At the optB88-vdW level, a neutral Cu_i center in rhombohedral Al4 Cu1 Pt1 (R-3m, no. 166) (24-site supercell, all Δμ = 0 relative to the elemental phases) (remark: doubtful: it includes the strain energy of another functional's geometry) shows a formation enthalpy of 0.1 eV.
At the GGA-PBEsol level, a neutral N_i center in triclinic Au1 Cu2 Sn3 (P-1, no. 2) (24-site supercell, all Δμ = 0 relative to the elemental phases) shows a formation enthalpy of 2.3 eV.
At the GGA-PBE level, a neutral H_i center in tetragonal Hf1 O8 Si2 Zr1 (I-4m2, no. 119) (36-site supercell, all Δμ = 0 relative to the elemental phases) shows a formation enthalpy of 3.1 eV.
At the PBEsol+D3(BJ) level, a neutral Li_i center in monoclinic Al1 As6 Ga5 (Pm, no. 6) (24-site supercell, all Δμ = 0 relative to the elemental phases) (remark: doubtful: it includes the strain energy of another functional's geometry) shows a formation enthalpy of -0.1 eV.
According to GGA-PBE, a neutral H interstitial in TaSiC2 (R3m) (28-atom cell, from the pure elements) (remark: doubtful: it includes the strain energy of another functional's geometry) has a formation enthalpy of 0.3 eV.
According to SevenNet-l3i5 (machine-learned potential), a neutral V_In center (next to 4 Sb) in tetragonal As1 In3 Sb2 (I-4m2, no. 119) (30-site supercell, all Δμ = 0 relative to the elemental phases) has a formation enthalpy of 0.9 eV.
At the GGA-PBEsol level, a neutral V_Sb center (site 1 of 2) in trigonal In3 P1 Sb2 (P3m1, no. 156) (24-site supercell, all Δμ = 0 relative to the elemental phases) (remark: doubtful: it includes the strain energy of another functional's geometry) shows a formation enthalpy of 2.3 eV.
At the DFT-LDA level, a neutral V_Ge center (site 2 of 2) in trigonal Ge2 Sb1 Sc1 Te5 (P3m1, no. 156) (36-site supercell, all Δμ = 0 relative to the elemental phases) (remark: doubtful: it includes the strain energy of another functional's geometry) shows a formation enthalpy of 0.6 eV.
At the GGA-PBEsol level, a neutral H_i center in orthorhombic Ge7 Si1 (Cmm2, no. 35) (in-plane strain: -1% biaxial, plane: (110), cell size: 32 atoms, μ_Si at the Si-rich limit) shows a formation enthalpy of 1.5 eV.
According to r²SCAN, a neutral V_Ge center (site 2 of 3) in rhombohedral Ge1 Si3 (R3, no. 146) (24-atom supercell, Si-rich conditions) (remark: doubtful: it includes the strain energy of another functional's geometry) has a formation enthalpy of 3.9 eV.
At the MACE-MPA-0 (machine-learned potential) level, a neutral H_i center in cubic GaP (32-atom supercell, Ga-rich conditions) shows a formation enthalpy of 1.2 eV.
According to GGA-PBE, a neutral Ge vacancy in Si4GeC3 (P-43m) (32-atom cell, from the pure elements) (remark: doubtful) has a formation enthalpy of 1.0 eV.
At the GGA-PBEsol level, a neutral P vacancy (site 2 of 5) in a sheet of Ge5SiAsP5 (36-atom cell, from the pure elements) (remark: doubtful: it includes the strain energy of another functional's geometry) shows a formation enthalpy of 2.5 eV.
According to PET-MAD-S 1.6 (machine-learned potential), a neutral Ga_Al center (site 2 of 2) in tetragonal Al5 Ga2 In1 N8 (P-42m, no. 111) (32-site supercell, all Δμ = 0 relative to the elemental phases) has a formation enthalpy of 1.9 eV.
At the optB88-vdW level, a neutral Mo_i center in hexagonal Mo1 Nb1 Te4 (P-6m2, no. 187) (24-site supercell, all Δμ = 0 relative to the elemental phases) (remark: doubtful: it includes the strain energy of another functional's geometry) shows a formation enthalpy of 1.8 eV.
At the GGA-PBEsol level, a neutral Al_Cu center in fluorite-type Al2Cu (Fm-3m, no. 225) (24-atom supercell, Al-rich conditions) shows a formation enthalpy of 0.8 eV.
According to r²SCAN, a neutral V_Ta center (site 2 of 2) in monoclinic C5 Hf2 Ta3 (C2/m, no. 12) (30-site supercell, all Δμ = 0 relative to the elemental phases) has a formation enthalpy of 4.4 eV.
According to r²SCAN, a neutral C interstitial in SnGe (Fmmm) (under +3% of biaxial strain in the (001) plane, 36-atom cell, Sn-rich) (remark: doubtful: it includes the strain energy of another functional's geometry) has a formation enthalpy of 1.9 eV.
At the PBE+D3(BJ) level, a neutral O_i center in trigonal Mo2 S3 Se1 (P3m1, no. 156) (24-site supercell, all Δμ = 0 relative to the elemental phases) shows a formation enthalpy of 1.5 eV.
According to GGA-PBEsol, a neutral Sb_Ga center (site 2 of 4) in triclinic Al2 Ga4 P5 Sb1 (P1, no. 1) (24-site supercell, all Δμ = 0 relative to the elemental phases) (remark: doubtful) has a formation enthalpy of 2.7 eV.
At the SevenNet-0+D3(BJ) (machine-learned potential) level, a neutral V_O center (next to 1 Ti) in orthorhombic Ba3 O9 Ti2 Zr1 (Cmm2, no. 35) (30-site supercell, all Δμ = 0 relative to the elemental phases) shows a formation enthalpy of 5.4 eV.
According to GGA-PBEsol, a neutral B vacancy in CaZrPt6B (P4mm) (36-atom cell, from the pure elements) has a formation enthalpy of 1.2 eV.
According to vdW-DF-cx, a neutral V_Sb center in trigonal Ga1 Ge2 Sb1 Te5 (P3m1, no. 156) (36-site supercell, all Δμ = 0 relative to the elemental phases) (remark: doubtful: it includes the strain energy of another functional's geometry) has a formation enthalpy of 1.2 eV.
According to PBE+D3(BJ), a neutral V_Sb center in triclinic As1 Ga6 P3 Sb2 (P1, no. 1) (48-site supercell, all Δμ = 0 relative to the elemental phases) (remark: doubtful: it includes the strain energy of another functional's geometry) has a formation enthalpy of 1.8 eV.